First-principles data

At the DFT (r2SCAN) level, orthorhombic barium titanium lead oxide (Ba2TiPbO6) (#38) ((001) in-plane biaxial strain of -0.75%) shows a strain energy Es of 1.583 meV atom⁻¹ and a direction-averaged in-plane stress σip (positive for tension) of -2.041 GPa.